DFT results

crystal & space group & system & theory & remark & result \\
\hline
monoclinic Ta-Nb-W compound TaNbW2 & P2/m & +2% (001) biaxial strain & LAK & - & theoretical band gap 0.0 eV \\
tetragonal Ti-Ta-Ru compound Ti2TaRu3 & P4/mmm & - & SevenNet-l3i5 (machine-learned potential) & without LO-TO splitting & top optical phonon 268 cm-1 \\